DFT (r2SCAN) run on orthorhombic Cu2Se4SiSr(011) slab (I222, #23) (remark: perhaps lowered by a distortion) finished: E_surf = 0.34 J/m^2